DFT results

According to HSE06+D3(BJ), Mg2AsPS6 in R3, No. 146 has an effective mass of electrons of 0.60 m_e.

According to GGA-PBEsol, MgCd2Zn3S6 in Cm has an effective mass of electrons of 0.17 m_e.

According to GGA-PBEsol, Ba2HFBr2 in P-4m2, No. 115 has an effective mass of electrons of 0.51 m_e.

At the HSE06 level, CdPb2Zn2Se5 in R3m, No. 160 shows an effective mass of electrons of 0.62 m_e.

According to AM05, Cd5HgZn2Te8 in P3m1, No. 156 has an effective mass of electrons of 0.04 m_e.

At the r²SCAN level, CsLiCdS2 in P3m1 shows an effective mass of electrons of 0.25 m_e.

At the r²SCAN level, SrZn2F6 in P-31m shows an effective mass of electrons of 0.53 m_e.

According to r²SCAN, Cd4S2SeTe in I-42m has an effective mass of electrons of 0.12 m_e.

According to GGA-PBEsol, Al2CTe in I-42d, No. 122 has an effective mass of electrons of 0.29 m_e.

According to optB86b-vdW, Al2TeSeAt2 in P-1 (remark: doubtful) has an effective mass of electrons of 0.40 m_e.

At the WC level, Sr4Sb2O in I4mm, No. 107 shows an effective mass of electrons of 0.20 m_e.

At the GGA-PBEsol level, CsHTe3 in P21, No. 4 shows an effective mass of electrons of 0.51 m_e.